Simulation summary

We ran WC on the (1 0 0) facet of monoclinic B2 Ba2 O6 Sr1 (space group No. 12) (d_slab = 8.5 Å) and found that its EA is 1.01 eV.

When the (0 1 0) facet of monoclinic Cd1 Hg4 S5 (space group No. 8) (d_slab = 4.2 Å) is calculated with DFT-LDA, the EA is 4.39 eV.

We ran HSE12+SOC on the (010) surface of SrInClBr2 (space group P21/m) (14.1 Å film) and found that its EA is 1.98 eV.

When a neutral S vacancy (site 2 of 3) in a sheet of ZnPS3 (30-atom cell) is calculated with HISS (remark: doubtful), the EA is 3.37 eV.

When the (0 0 1) facet of monoclinic Al₂O₃ (alumina) (space group No. 14) (d_slab = 7.5 Å) is calculated with TASK, the EA is 2.09 eV. In the lab, Al2O3 (phase not stated) shows an electron affinity of 1.92 eV.

We ran DFT (PBEsol) on the (1 0 0) facet of monoclinic Bi1 Cl6 Cu1 Tl1 (space group No. 5) (d_slab = 3.5 Å) and found that its EA is 5.80 eV.

We ran hybrid DFT (HSE06) on the (1 1 0) facet of orthorhombic La1 P1 Se1 (space group No. 62) (d_slab = 10.3 Å) and found that its EA is 3.05 eV.

When a (010) film of Ag2 Cu2 O6 Te1 (about 9 Å thick, orientation given in the ordered crystal's axes, with zinc in place of the outermost copper) is calculated with DFT (PBEsol), the EA is 4.36 eV.

When the (110) surface of YLuS3 (space group Cmcm) (3.6 Å film) is calculated with DFT (PBEsol), the EA is 4.50 eV.

We ran r²SCAN+D4 on the (0 1 0) facet of monoclinic Au1 Ba2 N2 (space group No. 15) (d_slab = 8.5 Å) and found that its EA is 1.76 eV.

When the (1 0 0) facet of orthorhombic Be1 Se2 Zn1 (space group No. 31) (d_slab = 9.5 Å) is calculated with DFT (PBEsol), the EA is 3.58 eV.

When the (001) surface of NaVF4 (space group P21/c) (11.0 Å film) is calculated with hybrid DFT (HSE06), the EA is 3.43 eV.